At the DFT-PBEsol level, Ag2BaGeSeTe3 [P1] shows a unit-cell edge length a of 6.722 angstrom, a unit cell dimension b of 6.738 angstrom and a c-axis lattice parameter of 6.857 angstrom. According to DFT (r2SCAN), a (11-20)-oriented surface of titanium monoselenide (TiSe) [P-6m2] (11.8 Å thick film) has a DOS near EF (about ±0.2 eV) of 0.484 states/eV per atom.